## Cl2 adsorbed on fluorinated β-Ga2O3(010) with 2.9 terminal and 8.7 bridging F per nm², coverage 0.73 per nm², intact
r²SCAN+rVV10 results
remark: the surface is metastable, as it has a lower form
adsorption-induced deformation energy of the surface: 0.14 eV
adsorbate distortion energy: 0.00 eV
interaction energy of adsorbate and substrate frozen in their adsorbed geometries: -0.81 eV
non-local van der Waals contribution to the adsorption energy: -0.18 eV
ΔE_ZPE on adsorption: 0.03 eV
maximum harmonic frequency of the adsorbate: 509 cm-1

## amorphous InGaZnO4 with a low mass density of 5.53 g cm⁻³, O atom (bonded to 2 In and 2 Zn; 3.47 Å from the defect) at an O vacancy (charge 0; the missing O was bonded to 1 Ga and 2 Zn; nearest metals Ga at 1.4 Å, Zn at 1.8 Å, Ga at 2.9 Å, Zn at 3.1 Å and Ga at 3.8 Å)
LAK on r²SCAN geometries results
remark: such values missed their lab check; a learned potential made the glass
oxygen-17 quadrupolar coupling C_Q: -2.85 MHz

## Au (gold) (space group Fm-3m, #225), Si_Au at the unstable stacking fault along the 1/6[11-2] slip path on (111)
r2SCAN meta-GGA results
remark: not checked against measurements
segregation energy at the site closest to the fault plane (negative = bound): -0.091 eV
change in fault energy per 1% of sites, estimated for a dilute random solid solution: -5.6 mJ/m²

## gaseous SeO2(OH)2, name: dihydroxodioxoselenium
ωB97M-V without VV10//ωB97X-D3(BJ) results
remark: not checked against measurements
mean static electronic polarizability ⟨α⟩: 6.48 Å^3

## Ga0.75Sc0.25N in the NaCl (B1) structure containing 12.5% indium on the metal sites, stress-free, one quasi-random Ga30Sc12In6N48 cell
r²SCAN+rVV10 results
remark: the same calculation in HSE06 missed its lab check
calculated E_gap (counting any defect levels): 1.8 eV

## otherwise H-terminated Si(001)-(2×1), reaction Ge2H6(g) → GeH3* + GeH3* (dissociative adsorption; GeH3 goes to the Si atom and GeH3 to the Ge atom) at the two atoms of one dimer (bare Si and bare Ge), 2.36 nm² cell
r²SCAN+rVV10 results
remark: this method missed its lab check on barriers; a lower path may exist; other bonds change too; the product isn't quite the equation's
activation energy of the reverse reaction: 1.28 eV

## a-In–Ga–Zn–O with cation ratio In:Ga:Zn = 4:2:3, O atom (neighbours Ga at 1.91 Å (which has 4 O), Zn at 2.03 Å (4 O), In at 2.11 Å (4 O), In at 2.22 Å (5 O); 2.43 Å from the defect) at an O vacancy (charge +2; the missing O was bonded to 2 In, 1 Ga and 1 Zn; nearest metals In at 2.0 Å, Zn at 2.3 Å, Ga at 2.3 Å, In at 2.7 Å and In at 3.4 Å)
HSE06 on r²SCAN geometries results
remark: such values missed their lab check; a learned potential made the glass; the structure isn't a minimum in HSE06; the sign means little, as η is near 1
oxygen-17 quadrupolar coupling C_Q: -1.60 MHz
ηQ: 0.92

## oxidation of the Si–H bond in the silicon cluster model Si(SiH3)(OH)2–H by HO2⁻ in aqueous solution, 3 further explicit waters, etchant at 1 mol/L, multistep oxidation
LC-ωPBE-D3(BJ)/SMD//B3LYP-D4 results
remark: this method missed its lab check
Gibbs energy of activation at 25 °C taken as the largest increase from the reactants or any preceding minimum: 85.9 kJ mol⁻¹
log10 of the reaction rate per bond in 1/s from the Eyring equation at 25 °C with 1 M etchant: -2.3